Simulation summary

compound	symmetry	theory	ΔH_f [eV atom⁻¹]
Cs2Cd3Te4	Ibam	PBE+D3	-0.68
cubic GaCoFe2	F-43m, cubic	MACE-MPA-0 (a learned potential that was trained on PBE), at its own relaxed structure and not DFT's	-0.16